Computed values

Q: What does r²SCAN give for Pd2CaSiAs in I4mm, #107?
A: The room-temperature resistivity is 29.7 μΩ·cm.